When Zn and Ti co-doped wurtzite AlN (16.7% and 16.7% of cation sites, respectively) ((0001) film, 0% biaxial strain, one Al₃₂Zn₈Ti₈N₄₈ SQS, single-domain) is calculated with r2SCAN (remark: not checked against measurements), the piezoelectric stress constant e33 is 1.53 C/m2, the piezoelectric stress constant e31 is -0.51 C/m2, the piezoelectric stress constant e15 is -0.22 C/m2 and the clamped-film piezoelectric coefficient e31,f is -1.13 C/m2.
We ran RPBE//rev-vdW-DF2 on the reaction Ir(Cp)* → Ir* + (Cp)* on Si-terminated IrSi(011) (axes b < a < c) (remark: this method puts whole depositions too far uphill) and found that its energy change of the surface reaction, each species adsorbed on its own is 1.76 eV.
We ran transition-state theory on r2SCAN+rVV10 on 1-octanethiol adsorbed on a-Al₂O₃ (7.2 OH/nm²) (2.22 nm² supercell, gas pressure 10 Pa) (remark: not checked against measurements; one patch of a glass that a learned potential made; the slab has a lower form) and found that its log10 θ_mol,eq (fractional, non-reactive) at 250 °C is -3.6.
When Si-O bond breaking by F⁻(aq) in SiO₂ modeled as a Si(OSiH₃)₂(OCH₃)-OSiH₃ cluster (1 M etchant, 3 more waters treated explicitly, associative channel) is calculated with ωB97M-V/C-PCM//B3LYP-D4 (remark: this method missed its lab check; the change with temperature is unreliable), the log10 of the per-bond transition state theory rate in s⁻¹ at 80 °C in 1 M etchant is -1.0.
We ran LAK on r2SCAN geometries on an O atom (bonded to 2 Ga and 1 Zn; 3.94 Å from the defect) at an O vacancy holding one H (charge +1; as H on metal; the missing O was bonded to 2 In and 1 Ga; nearest metals Ga at 1.8 Å, In at 2.2 Å, In at 3.0 Å, Ga at 3.7 Å and Ga at 3.7 Å) in amorphous form of InGaZnO₄ (remark: such values missed their lab check; a learned potential made the glass) and found that its ¹⁷O quadrupole coupling C_Q (eQV_zz/h) is 5.12 MHz.
We ran r2SCAN with semicore states on an O atom (bonded to 4 Zn at 1.90 to 2.05 Å) in a-In-Zn-O (cation ratio In:Zn = 1:3) (pristine structure from quench run 4) (remark: such values missed their lab check; a learned potential made the glass) and found that its ¹⁷O quadrupole coupling C_Q (eQV_zz/h) is 1.66 MHz.
We ran r2SCAN on an O atom (bonded to 3 In and 1 Ga; 2.66 Å from the defect) at an O vacancy holding one H (charge -1; as H on metal; the missing O was bonded to 3 In and 1 Zn; nearest metals In at 2.2 Å, In at 2.2 Å, Zn at 2.3 Å, In at 2.3 Å and Ga at 3.2 Å) in amorphous In-Ga-Zn-O (In:Ga:Zn = 4:2:3) (remark: not checked against measurements; a learned potential made the glass; it may ionize in a larger cell; metals trap two of the electrons, and in HSE06 such forms are almost never as stable as charge +1; without the cell's charged background, about 0.2 eV higher per unit of positive charge; with the core hole its sign may differ) and found that its initial-state chemical shift of the O 1s binding energy from its mean in the defect-free film is 0.15 eV and its O 1s binding energy shift without final-state effects, relative to the same atom in the absence of the defect is 0.03 eV.
We ran r2SCAN ΔSCF on r2SCAN+rVV10 geometries on a surface Ni atom (bonded to 4 Si, and to Cl and W of the adsorbate; 0.3 Å above the adsorbate-free surface's top heavy atom) beside intact adsorbed WOCl4 on bare (010) surface of NiSi (space group Pnma, b < a and b < c) (adsorption density 0.89 nm⁻²) (remark: its lab check passed, but had no case like this; the thin slab distorts; the surface is metastable, as it has a lower form; at best metastable, as a reacted form is lower) and found that its nickel 2p3/2 core-electron binding energy shift (ΔCEBE) from the same level in the substrate is -0.72 eV, its ΔBE_initial(Ni 2p3/2) vs. substrate peak is -0.64 eV and its final-state term of ΔE_B(Ni 2p3/2) relative to the substrate peak is -0.08 eV.
When Au on Si's site in 3C-SiC [F-43m] (neutral, 3 unpaired electrons) is calculated with r2SCAN + T-matrix and Boltzmann transport (remark: this method missed its lab check; leaves out scattering by the defect's spin or reorientation; rough, as it's largely extrapolated to long waves), the k_L (300 K, defect conc. 1e21 cm⁻³) is 44.5 W m-1 K-1.
We ran transition-state theory on optB88-vdW//r2SCAN+rVV10 on bis(ethylcyclopentadienyl)ruthenium adsorbed on amorphous WO₃ slab with a surface OH density of 4.1 per nm², modeling the native oxide on tungsten (in-plane cell area 1.46 nm²) (remark: not checked against measurements; one patch of a glass that a learned potential made) and found that its activation energy for molecular desorption from the Arrhenius equation at 250 °C is 1.22 eV, its log10[k_des,mol (s⁻¹)] at 150 °C is 3.3, its log10[k_des,mol (s⁻¹)] at 250 °C is 6.1, its log10[k_des,mol (s⁻¹)] at 350 °C is 8.0 and its log10[k_des,mol (s⁻¹)] at 450 °C is 9.3.
We ran RPBE-D3//r2SCAN+rVV10 on C₂F₄ adsorbed on the α-cristobalite SiO₂ (101) surface (4.9 single silanols nm⁻²) (molecularly adsorbed at 0.61 per nm²) (remark: the same calculation in r2SCAN+rVV10 missed its lab check; at best metastable, as a reacted form is lower in r2SCAN+rVV10) and found that its E_slab+ads − E_slab − E_ads,free is -0.19 eV.
When a-In-Ga-Zn-O (In:Ga:Zn = 5:1:3) containing an H_i defect (mean over O sites with In1Ga1Zn2 coordination) is calculated with r2SCAN (remark: a learned potential made the glass; not checked against measurements), the ΔE relative to the O-site average, q = +1 is 0.13 eV.
We ran r2SCAN molecular dynamics on one impact of a neutral 75 eV Ar atom on adsorbate-free buckled-dimer Si(100)-p(2×2) surface (θ_i = 0° from the normal, aim point 0.1 Å off the topmost Si, impact parameter b = 0.10 Å (top Si) and 1.82 Å (Si, 1.4 Å deep), T_slab = 0 K, depth = 0 at the topmost host atom, positive downward) (remark: one trajectory, not a mean) and found that its potential energy change at 25.6 fs is 5.09 eV, its potential energy change at 48.5 fs is 15.44 eV, its potential energy change at 123 fs is 35.26 eV, its potential energy change at 207 fs is 24.39 eV, its potential energy change at 276 fs is 19.77 eV and its potential energy change at 333 fs is 19.69 eV.
We ran CCSD(T)//ωB97X-D3(BJ) on gaseous WF2Cl3 (name: trichlorodifluorotungsten) (remark: not checked against measurements) and found that its first vertical ionization energy is 9.10 eV, its IE_ad is 8.68 eV, its electron affinity (vertical) is 2.70 eV, its adiabatic electron affinity is 3.13 eV and its vertical detachment energy of the anion is 3.48 eV.
We ran transition-state theory on rev-vdW-DF2//r2SCAN+rVV10 on the reaction HfCp(NMe2)3 → Hf(C5H5)(NMe2)2* + NMe2* (HfCp(NMe2)3 = (cyclopentadienyl)tris(dimethylamido)hafnium) at a full inhibitor layer of methanethiol (bound by MeSH → CH3S* + ½ H2; 6.1 per nm²), less one molecule per cell, on bare (111) face of copper (1.48 nm² supercell, gas pressure 10 Pa) (remark: not checked against measurements; an unconfirmed saddle; the inhibitors move aside, over an unknown barrier; the product can fall back, so it assumes a further step that takes 1 s; with estimated vibrations) and found that its log10 of the net rate per site in s⁻¹ at 150 °C, ignoring competing reactions is -22.7, its log10 of the net rate per site in s⁻¹ at 250 °C, ignoring competing reactions is -21.7 and its log10 of the net rate per site in s⁻¹ at 350 °C, ignoring competing reactions is -20.9.
We ran r2SCAN molecular dynamics on one impact of a neutral 5 eV Cl atom on fluorinated monoclinic HfO₂(1̄11) surface with 18.3 F atoms per nm² (normal impact, in-plane distance from the aim point 1.14 Å for F (height 1.0 Å) and 1.30 Å for Hf (depth 0.5 Å), sample at 0 K, depths referenced to the topmost host atom, negative outward) (remark: the total energy wasn't well conserved; one trajectory, not a mean) and found that its potential energy change at 93.8 fs is 2.73 eV, its potential energy change at 129.8 fs is 2.74 eV, its potential energy change at 171.8 fs is 2.61 eV, its potential energy change at 213.8 fs is 2.00 eV, its potential energy change at 255.8 fs is 1.94 eV and its potential energy change at 294.8 fs is 2.12 eV.
When an O atom (bonded to 1 Si at 1.69 Å, 1 Zr at 2.17 Å and 1 Hf at 2.24 Å; 3.7 Å from the defect's centre; 1.2 Å into the orthorhombic Hf0.5Zr0.5O2 from the interface) at an O vacancy (charge +2; 2.1 Å into the amorphous SiO2 from the interface) in a stack of orthorhombic Hf0.5Zr0.5O2(100) on amorphous SiO2 is calculated with HSE06 ΔSCF (remark: atoms' shifts narrowly missed their lab check; one small model of the interface; the alloy is an ordered stand-in; includes a wider rearrangement of the stack), the core-level O 1s binding-energy shift (relative to the mean line inside the orthorhombic Hf0.5Zr0.5O2 without the defect) is 1.23 eV.
We ran PBE0-D3(BJ)//ωB97X-D3(BJ) on the reactant adduct in the vapor-phase ligand-exchange step SiH₂I₂ + AlCl₃ → SiHClI₂ + AlHCl₂ (2S+1 = 1) (remark: not checked against measurements) and found that its H(298 K) − ΣH(free reactants, 298 K) is -50.4 kJ/mol.
We ran PBE0-D3(BJ) on the gas-phase reaction Ga(NEtMe)3 → Ga(NHMe)(NEtMe)2 + C2H4 (remark: not checked against measurements) and found that its ΔH_298K for the reaction is 90.5 kJ/mol and its entropy of reaction at 298 K and 1 bar is 177 J/(mol K).
We ran RPBE on r2SCAN geometries on one impact of a neutral 14.3 eV Xe atom on uncovered Pt(111) substrate (polar angle of incidence 45°, impact parameters of 1.71 Å and 0.47 Å with respect to two first-layer Pt atoms, surface temperature 0 K, evaluated when the force on the projectile peaks) (remark: not checked against measurements; one trajectory, not a mean) and found that its potential energy referenced to the undisturbed surface and a distant projectile is 5.95 eV.
When C on O's site in MgO [Fm-3m] (charge -1, spin 1/2, about D3d symmetry, nucleus: O with 6 Mg at 2.07 to 2.17 Å, 3.02 Å from the atom with the most spin, mean of 6 alike) is calculated with HSE06, the l = 1 component of the spin population in the atom's PAW sphere is 0.017 electrons.
When the reaction MoO2Cl2 → MoO2Cl* + Cl* on bare (110) face of molybdenum (in-plane cell area 1.12 nm²) is calculated with rev-vdW-DF2//r2SCAN+rVV10 (remark: not checked against measurements; other bonds change too), the reaction energy with the products still adsorbed and the surface annealed, referenced to the separated reactants is -5.35 eV.
When the gas-phase dissociative electron attachment e⁻ + TiCl4(NMe3) → TiCl3(NMe3) + Cl⁻ is calculated with ωB97M-V//ωB97X-D3(BJ) (remark: not checked against measurements), the 0 K thermochemical threshold energy is -0.81 eV.
When gaseous ZnMe(CH2tBu)⁺ (doublet, cation of: methyl(neopentyl)zinc) is calculated with ωB97X-D3(BJ), the Hirshfeld partial charge on zinc is 0.59 e, the methyl ligand Hirshfeld charge q(Me) is 0.00 e, the Hirshfeld charge on the neopentyl ligand is 0.41 e, the Zn Hirshfeld spin population is 0.11, the CH3 spin population (Hirshfeld) is 0.19 and the Hirshfeld spin population on the neopentyl ligand is 0.70.